{"formula": "W2MoReS8", "sg": "Imm2", "case": "neutral rhenium-on-tungsten antisite, 24-atom cell", "xc": "MS1", "remark": "doubtful: the cells may differ in a second way, such as a distortion that only some of them made, so their differences needn't come from the stated change", "density of states within about 0.4 eV of the Fermi level [states/eV per atom]": 0.368}
{"formula": "Ba3ScTi2O9", "sg": "P-3m1", "xc": "rMS-RPBEl", "density of states within about 0.4 eV of the Fermi level [states/eV per atom]": 0.544, "largest spin moment on one atom [μB]": 0.000}
{"formula": "Pd5Ag2Te", "sg": "I4mm", "xc": "PBEsol", "density of states within about 0.4 eV of the Fermi level [states/eV per atom]": 0.482}
{"formula": "Ti5Ru4Ga", "sg": "P4/mmm", "case": "substitutional tin on the gallium site, 1 in 4", "xc": "r²SCAN-L", "density of states within about 0.4 eV of the Fermi level [states/eV per atom]": 0.671}